{"formula": "monoclinic In3GaTe2SeS", "sg": "Cm, monoclinic", "xc": "r2SCAN+rVV10", "remark": "doubtful: it includes the strain energy of another functional's geometry", "energy of mixing ΔE_mix (reference states: In3GaTe2Se2 and In3GaTe2S2, both in space group Cm) [meV/atom]": -2.280}
{"formula": "monoclinic ReSSe", "sg": "C2/m, monoclinic", "xc": "r2SCAN+rVV10", "density [g/cc]": 8.901, "mean nearest-neighbour distance [Å]": 2.446, "unit-cell parameter a [Å]": 13.07, "b [Å]": 3.138, "lattice constant c [Å]": 5.446, "angle β between the conventional lattice vectors a and c [°]": 96.95}
{"formula": "tetragonal Ba3MgAg2", "sg": "P4/mmm, tetragonal", "xc": "HISS", "calculated band gap [eV]": 0.0}
{"formula": "hexagonal W4GaGeC2", "sg": "P-6m2, hexagonal", "xc": "PET-OMat-S (machine-learned potential)", "volume per atom [Å^3/atom]": 14}
{"formula": "YPt4In", "sg": "F-43m", "xc": "r2SCAN", "density [g/cc]": 14.96, "mean nearest-neighbour distance [Å]": 2.831, "unit-cell parameter a [Å]": 7.588, "average distance from the Pt site to its 6 nearest neighbors [Å]": 2.683}
{"formula": "rhombohedral Al5N2P3", "sg": "R3m, rhombohedral", "xc": "HSEsol", "electron band mass [mₑ]": 0.21}
{"formula": "tetragonal TaNi3Al2", "sg": "P4/mmm, tetragonal", "xc": "optPBE-vdW", "volume per atom [Å^3/atom]": 13}
{"formula": "orthorhombic TaIr5", "sg": "Cmmm, orthorhombic", "case": "(001) biaxial strain, ε = -0.75%", "xc": "LDA (VWN)", "average DOS within approximately ±0.2 eV of the Fermi level [states/eV per atom]": 0.604}
{"formula": "hexagonal lanthanum disilicide", "sg": "P63mc, hexagonal", "xc": "RPA@r2SCAN", "E_f [eV atom⁻¹]": -0.4, "measured": "LaSi2 (I41/amd): formation enthalpy -44.4 kcal/mol (298 K)"}
{"formula": "orthorhombic Rh3AsP", "sg": "I212121, orthorhombic", "case": "(100) biaxial strain, ε = +1.6%", "xc": "HISS", "volume per atom [Å^3/atom]": 14}
{"formula": "orthorhombic Zr4Ta4SiGe3", "sg": "Amm2, orthorhombic", "xc": "MACE-MPA-0 (machine-learned potential)", "volume per atom [Å^3/atom]": 19}
{"formula": "rhombohedral rhodium trifluoride", "sg": "R-3c, rhombohedral", "xc": "LDA", "calculated band gap [eV]": 0.8}
{"formula": "tetragonal Hf4PtPd", "sg": "P4/mmm, tetragonal", "case": "uniaxially strained by +1.2% along [001]", "xc": "r2SCAN", "remark": "without LO-TO splitting", "highest Γ-point phonon frequency [1/cm]": 175}
{"formula": "trigonal KMgPCl6", "sg": "P312, trigonal", "case": "(10-10) biaxial strain, ε = +3.6%", "xc": "PBEsol", "calculated min. direct gap [eV]": 3.205}
{"formula": "rhombohedral In2Al2P3As", "sg": "R3m, rhombohedral", "case": "(0001) biaxial strain, ε = +3%", "xc": "HSE06", "strain along the (0001) plane normal [%]": -1.535}
{"formula": "monoclinic YSc2Rh3Ni6", "sg": "C2/m, monoclinic", "xc": "optB86b-vdW", "total magnetic moment per atom [μB/atom]": 0.2}